First-principles data

crystal; symmetry; method; remark; mixing enthalpy with respect to P4/mmm Al2PAs and P4/mmm Ga2PAs [meV per atom]
AlGaPAs; I-4m2; DFT (PBEsol); doubtful: the cell and its end members may not have kept one structure; 10.06